First-principles data

Compound	Symmetry	System	Theory	Remark	Result
Cu$_{7}$Zn$_{2}$Ga$_{2}$ (010)	Imm2	16.2 Å thick film	r2SCAN+rVV10	-	density of states within about 0.2 eV of the Fermi level 0.278 states/eV per atom
Ru2SnPb3	Fmm2	-	hybrid DFT (HSE06)	-	density of states within about 0.4 eV of the Fermi level 0.532 states/eV per atom; shear modulus (Hill average) 51.89 GPa; Young's modulus (Hill average) 135.0 GPa; highest zone-centre vibration of the computed cell 198.8 cm⁻¹; energy of mixing from RuSn2 and RuPb2 in the I4/mcm structure 13.54 meV/atom; Poisson's ratio (Hill average) 0.301
Ca$_{4}$Zn$_{3}$In (100)	I4/mmm	13.0 Å thick film	hybrid DFT (HSE06)	-	calculated band gap 0.00 eV
MnFeGa$_{2}$	P4/mmm	neutral antisite Ga on the Mn sublattice, 32 atoms per supercell	DFT-PBEsol	-	density of states within about 0.4 eV of the Fermi level 0.748 states/eV per atom; spin polarisation near the Fermi level -49.02 %; net spin moment of the cell 29.3 μB; largest spin moment on one atom 2.615 μB
TiPt (001)	Pnma	10.9 Å thick film	rMS-RPBEl	-	density of states within about 0.2 eV of the Fermi level 0.771 states/eV per atom
Mn3FeS6	R-3	-	DFT (r2SCAN)	-	lattice constant a 6.062 Å; lattice constant c 16.71 Å
Sr$_{3}$Mg$_{2}$	P4/mbm	La atom occupying a Sr lattice site (14-fold site), 1 out of 24	DFT (r2SCAN)	-	density of states within about 0.4 eV of the Fermi level 1.019 states/eV per atom
spinel germanium(IV) nitride	-	Re atom occupying a Ge lattice site (6-fold site), 1 out of 12	DD-r2SCANH	-	calculated widest gap near the Fermi level 1.802 eV; calculated gap between filled and empty levels 1.802 eV; net spin moment of the cell 3 μB; largest spin moment on one atom 1.754 μB
Ti4C3O	Pm-3m	-	DFT (r2SCAN)	-	bulk modulus 262 GPa
W$_{2}$SeTe$_{3}$	Cm	2D sheet, layer count 4	rVV10	doubtful	electron affinity 3.70 eV
CoAs$_{2}$O$_{6}$ (11$\bar{2}$0)	P$\bar{3}$1m	4.8 Å thick film	PBEsol+DMFT	not the ground state	largest lasting moment of a d shell in the paramagnet 2.935 μB; largest instantaneous moment of a d shell 2.950 μB
Zr$_{6}$FeBi$_{2}$	P31m	Sb atom occupying a Bi lattice site, 1 out of 6	hybrid DFT (HSE06)	doubtful: a reported test of magnetic order or of stability may not show what is said of it	substitution energy -1.29 eV
SnGe$_{2}$	Pmm2	neutral F interstitial defect, 24-atom supercell, Sn-rich conditions	DFT (r2SCAN)	-	defect formation energy -2.30 eV
Ta$_{4}$SiSe$_{8}$ (001)	F$\bar{4}$3m	5.2 Å thick film	DFT (LDA)	-	work function 4.80 eV
Y$_{2}$PdAg	P4/mmm	neutral vacant Y site, 32-atom supercell, elemental reference states	DFT (r2SCAN)	-	defect formation energy 1.76 eV
YbCuBi (10$\bar{1}$0)	P6$_{3}$mc	7.9 Å thick film	DFT-PBEsol	-	density of states within about 0.2 eV of the Fermi level 3.060 states/eV per atom
RbBeCl$_{3}$ (010)	Cmc2$_{1}$	20.6 Å thick film	DFT (LDA)	-	ionization potential 6.72 eV
Ta$_{2}$MnAu$_{9}$	P4/mmm	-	N12	-	density of states within about 0.4 eV of the Fermi level 1.216 states/eV per atom; spin polarisation near the Fermi level -18.99 %; largest spin moment on one atom 3.975 μB
WCo$_{5}$Al$_{4}$	P4/mmm	-	PET-OMat-S (machine-learned potential)	-	bulk modulus 193 GPa
YCu3Ga2	P63/mmc	-	DFT-PBEsol	-	density of states within about 0.4 eV of the Fermi level 0.438 states/eV per atom
Pb$_{2}$ZrTiO$_{6}$ (PZT 50/50)	Pmm2	-	optB88-vdW	-	calculated widest gap near the Fermi level 2.372 eV; calculated gap between filled and empty levels 2.372 eV
Cd3Zn5O8	Pm	-	DFT-PBEsol	-	energy of formation -1.27 eV per atom
PdBaSbO6	P312, #149	neutral Pd self-interstitial (Pd(i)), vs. pure elements, 27 atoms/cell	SevenNet-0 (machine-learned potential)	doubtful	defect formation energy -0.59 eV
ZrIn$_{6}$	Fm$\bar{3}$m	neutral vacant In site, 28-atom supercell, In-rich conditions	DFT-PBEsol	-	defect formation energy 0.18 eV